When WMoO5 in Pmma is calculated with DFT (r2SCAN), the ρ is 7.112 g/cm3, the ⟨dNN⟩ is 1.897 Å, the unit-cell parameter a is 7.358 Å, the b is 3.775 Å, the lattice parameter c is 6.048 Å and the avg. NN distance at the W site (6 neighbors) is 1.927 Å.
When Al5Cu3IrNi in P4mm is calculated with DFT-PBEsol, the ρ is 7.512 g/cm3, the ⟨dNN⟩ is 2.536 Å, the unit-cell parameter a is 2.953 Å, the lattice parameter c is 14.62 Å and the avg. NN distance at the Ir site (8 neighbors) is 2.582 Å.
We ran DFT (r2SCAN) on CuHf2InO6 in R3 and found that its ρ is 8.448 g/cm3, its ⟨dNN⟩ is 2.042 Å, its unit-cell parameter a is 5.409 Å, its lattice parameter c is 14.70 Å and its avg. NN distance at the Hf site (6 neighbors) is 2.088 Å.
We ran DFT (r2SCAN) on CsMn2Rb3Sb4 in Amm2 and found that its ρ is 4.268 g/cm3, its ⟨dNN⟩ is 3.176 Å, its unit-cell parameter a is 6.201 Å, its b is 7.543 Å, its lattice parameter c is 16.41 Å and its avg. NN distance at the Mn site (4 neighbors) is 2.758 Å.
When TaVO4 in Pmn21 is calculated with DFT (r2SCAN), the ρ is 7.308 g/cm3, the ⟨dNN⟩ is 1.907 Å, the unit-cell parameter a is 3.070 Å, the b is 9.374 Å, the lattice parameter c is 4.673 Å and the avg. NN distance at the V site (6 neighbors) is 2.023 Å.
We ran DFT (r2SCAN) on fcc Ir in Fm-3m (+1.5% biaxial strain in the (110) plane) and found that its ρ is 21.85 g/cm3, its ⟨dNN⟩ is 2.702 Å, its distance from iridium to the closest atom in its first coordination shell is 2.702 Å, its longest center-to-vertex distance in the Ir coordination polyhedron is 2.765 Å and its out-of-plane strain normal to (110) is -0.808 %. When unstrained Ir (ccp, Fm-3m) is measured, the density is 22.65 g/cm³ (293 K).
We ran hybrid DFT (HSE06) on Pb2Mg6Se4Te3S in Fmm2 and found that its ρ is 4.280 g/cm3, its ⟨dNN⟩ is 2.647 Å, its unit-cell parameter a is 8.754 Å, its b is 8.878 Å, its lattice parameter c is 25.78 Å and its avg. NN distance at the Mg site (4 neighbors) is 2.667 Å.
When TaAl2 in P6422 is calculated with DFT (r2SCAN), the ρ is 7.834 g/cm3, the ⟨dNN⟩ is 2.710 Å, the unit-cell parameter a is 4.991 Å, the lattice parameter c is 6.924 Å and the avg. NN distance at the Ta site (10 neighbors) is 2.813 Å.
We ran DFT (r2SCAN) on La3CoGa5 in P-62m and found that its ρ is 6.945 g/cm3, its ⟨dNN⟩ is 2.782 Å, its unit-cell parameter a is 7.129 Å, its lattice parameter c is 4.478 Å and its avg. NN distance at the Co site (9 neighbors) is 2.762 Å.
When AgHg3 in Pmm2 is calculated with DFT (r2SCAN), the ρ is 13.32 g/cm3, the ⟨dNN⟩ is 3.030 Å, the unit-cell parameter a is 3.264 Å, the b is 5.227 Å, the lattice parameter c is 5.186 Å and the avg. NN distance at the Hg site (12 neighbors) is 3.157 Å.
When cubic perovskite BaNbO3 in Pm-3m (-2% biaxial strain in the (110) plane) is calculated with DFT (r2SCAN), the ρ is 6.865 g/cm3, the ⟨dNN⟩ is 2.191 Å, the distance from niobium to the closest atom in its first coordination shell is 2.009 Å, the longest center-to-vertex distance in the Nb coordination polyhedron is 2.047 Å and the out-of-plane strain normal to (110) is 1.702 %.
We ran r2SCAN+D3(BJ) on CSe2 in C2/c and found that its ρ is 3.188 g/cm3, its ⟨dNN⟩ is 1.692 Å, its unit-cell parameter a is 8.470 Å, its b is 8.273 Å, its lattice parameter c is 6.055 Å and its lattice angle β of the conventional cell is 123.4 degrees.
When Au3NiW in C2/c is calculated with DFT (r2SCAN), the ρ is 17.58 g/cm3, the ⟨dNN⟩ is 2.642 Å, the unit-cell parameter a is 4.859 Å, the b is 13.86 Å, the lattice parameter c is 4.856 Å and the lattice angle β of the conventional cell is 105.7 degrees.
When GePu3 in P4mm is calculated with DFT-PBEsol, the ρ is 16.25 g/cm3, the ⟨dNN⟩ is 2.977 Å, the unit-cell parameter a is 4.358 Å, the lattice parameter c is 4.331 Å and the avg. NN distance at the Ge site (12 neighbors) is 3.076 Å.
When Cu3In2Bi in Amm2 is calculated with DFT (r2SCAN), the ρ is 8.860 g/cm3, the ⟨dNN⟩ is 2.643 Å, the unit-cell parameter a is 4.238 Å, the b is 4.238 Å, the lattice parameter c is 13.13 Å and the avg. NN distance at the Bi site (12 neighbors) is 3.146 Å.
We ran DFT (r2SCAN) on C4Nb2TaW in R-3m (R-3m order with 40% unlike pairs) and found that its ρ is 11.32 g/cm3 and its ⟨dNN⟩ is 2.213 Å.